compound & theory & remark & E_ads (free-atom reference) after it has entered or rearranged the surface [eV] \\
\hline
single W adatom on the Cu(111) surface whose outermost layer is one-quarter Ru & DFT (PBEsol) & the same calculation in r2SCAN+rVV10 missed its lab check on metal adatoms; the added element's arrangement is assumed; one such structure, met by chance & -6.696 \\